{"formula": "clean NiSi(010) slab (Miller indices referred to the Pnma cell with b shortest)", "case": "surface Ni atom (bonded to 4 Si, and to Cl of the adsorbate; 0.1 Å above the adsorbate-free surface's top heavy atom) beside reacted AlMeCl2 (split into AlCl2 (on Ni and Si) and CH3 (on Si)), coverage 0.89 per nm²", "xc": "r2SCAN+rVV10", "remark": "the thin slab distorts; the surface is metastable, as it has a lower form; other products may be lower", "d_min(Ni–Si) [Å]": 2.21, "d_max(Ni–Si) [Å]": 2.35, "distance from surface Ni to the bonded Cl atom of the adsorbate [Å]": 2.41}